Calculated properties

isolated Mn adatom on Ru(0001); transition-state theory on PBEsol with r2SCAN+rVV10's prefactor (remark: the same calculation in r2SCAN+rVV10 missed its lab check on barriers); surface-diffusion hop rate per path, lowest-barrier direction, 25 °C 7.3e+08 s⁻¹; surface-diffusion hop rate per path, lowest-barrier direction, 100 °C 3.7e+09 s⁻¹; surface-diffusion hop rate per path, lowest-barrier direction, 250 °C 2.3e+10 s⁻¹; surface-diffusion hop rate per path, lowest-barrier direction, 400 °C 6.3e+10 s⁻¹
single Pd adatom on clean Si(100)-p(2×2) with buckled dimers; transition-state theory on r2SCAN+rVV10 (remark: this method missed its lab check on barriers); surface-diffusion hop rate per path, lowest-barrier direction, 25 °C 4300 s⁻¹; surface-diffusion hop rate per path, lowest-barrier direction, 100 °C 230000 s⁻¹; surface-diffusion hop rate per path, lowest-barrier direction, 250 °C 2.2e+07 s⁻¹; surface-diffusion hop rate per path, lowest-barrier direction, 400 °C 2.7e+08 s⁻¹